Computed values

[r2SCAN meta-GGA] silver hafnium vanadium oxide AgHfVO5 (C2/c): mn* at 19° to the bc-plane normal = 1.1 m_0, me* along b = 1.4 m_0, effective mass mn* for electrons 19° away from the c axis = 4.1 m_0
[r2SCAN meta-GGA] intermetallic CrZn8 (I4/mmm): G-modulus = 38.7 GPa, Young's modulus of elasticity = 102 GPa, Poisson coefficient = 0.32, mass density = 7.50 g/cc, B = 95.9 GPa, universal anisotropy = 0.23
[r2SCAN meta-GGA] scandium nickel carbide Sc4Ni3C5 (C2/m): R(450 nm) = 39 %, R(550 nm) = 42 %, R(633 nm) = 47 %, R(650 nm) = 47 %
[r²SCAN+rVV10] Sn2TaNbTe4 (P-6m2): L* value = 71, CIELAB a* = 3, CIELAB yellow-blue coordinate b* = 0.00, C* (CIELAB color) = 3
[r²SCAN+rVV10] InPo (R3m): minimum In–In interatomic distance = 2.78 Å, nearest-neighbour In–Po distance = 2.93 Å
[r2SCAN meta-GGA] barium strontium bismuth oxide Ba2SrBiO6 (P-31c): number of electrons in occupied 5p states per Ba atom = 5.9, barium 5p band centre (filled states only, Fermi level at zero) = -10.35 eV, number of electrons in occupied 6s states per Bi atom = 1.0, bismuth 6s band centre (filled states only, Fermi level at zero) = -7.72 eV, number of electrons in occupied 6p states per Bi atom = 1.1, bismuth 6p band centre (filled states only, Fermi level at zero) = -3.11 eV
[r²SCAN+rVV10] S2Se4Ta2V (R3m): formation energy per atom = -0.94 eV/atom
[r²SCAN+U] GeLa2NiO6 (P21/c): VB1–VB2 splitting in the spin channel of the VBM = 0.08 eV
[r²SCAN+rVV10] Nb3Te4 (P63/m): ε″ (interband, 0.5 eV) = 8.1, ε″ (interband, 0.75 eV) = 4.4, ε″ (interband, 1 eV) = 7.0, ε″ (interband, 1.25 eV) = 12, ε″ (interband, 1.5 eV) = 12, ε″ (interband, 2 eV) = 18
[r2SCAN meta-GGA] nickel palladium arsenide NiPd5As (P4/mmm): resistivity–mean free path product along the worst axis = 21.0 ×10⁻¹⁶ Ω m²
[r²SCAN shifted to the HSE06 gap] barium tantalum oxide Ba2Ta2O7 (Cmcm): direct-transition absorption onset at α = 1 × 10⁴ cm⁻¹ = 4.99 eV, theoretical absorption onset relative to the band gap = 0.56 eV, direct-transition absorption onset at α = 10 × 10⁴ cm⁻¹ = 5.29 eV, direct-transition absorption coefficient α(589 nm) = 0.00 per μm, limiting efficiency of a 0.5-micrometre-thick solar cell based on the direct absorption spectrum = 0.0 %
[r²SCAN+rVV10] AlSnBrCl4 (C2/m): principal component of the electric field gradient at the aluminum site = 0.81 ×10²¹ V/m², asymmetry parameter η of the Al EFG tensor = 0.82, Al quadrupolar coupling constant CQ (absolute value) = 2.87 MHz, highest zero-field quadrupole resonance frequency of the Al nuclei = 0.781 MHz, principal component of the electric field gradient at the tin site = -13.2 ×10²¹ V/m², asymmetry parameter η of the Sn EFG tensor = 0.81